Calculated properties

With ωB97M-V/SMD//B3LYP-D4, we obtain for the intermediate in NH3-assisted hydrolysis of the Ge-Si bond of Ge(SiH3)3-SiH3, a SiGe cluster model, in aqueous solution (3 further explicit waters, etchant at 1 mol/L, direct path with no adduct; at this point: with the bond broken and a new group on the center) a partial charge on the central Ge from IAO population analysis of 0.29 e, a q_IAO(leaving Si) of -0.26 e and a WBI of the newly formed Ge–O bond of 0.71.

With ωB97M-V/SMD//B3LYP-D4, we obtain for the third transition state in the aqueous cleavage of the Ge-Ge bond of Ge(OH)2-Ge on an edge of a ten-atom cage cut from germanium and capped with H, as on a (100) face (a cluster model of germanium) by HF2⁻ (3 further explicit waters, etchant at 1 mol/L, associative path; at this point: 2 H transfers) a partial charge on the central Ge from IAO population analysis of 1.38 e and a q_IAO(leaving Ge) of -0.23 e.

Calculations on the second intermediate in the aqueous cleavage of the Ge-Ge bond of Ge(GeH3)(OH)2-GeH3 (a cluster model of germanium) by OH⁻ (1 further explicit water, etchant at 1 mol/L, associative path; at this point: with the bond broken and a new group on the center) with ωB97M-V/SMD//B3LYP-D4 yield a partial charge on the central Ge from IAO population analysis of 1.36 e and a q_IAO(leaving Ge) of -0.38 e.

Calculations on the second intermediate in the aqueous oxidation of the Ge-Si bond of GeH(SiH3)(OH)-SiH3 (a cluster model of SiGe) by H2O2 with HCl (3 further explicit waters, etchant at 1 mol/L, its parts already together, multistep oxidation; at this point: with the bond broken and nothing in its place) with ωB97M-V/SMD//B3LYP-D4 yield a partial charge on the central Ge from IAO population analysis of 0.02 e and a q_IAO(leaving Si) of 1.01 e.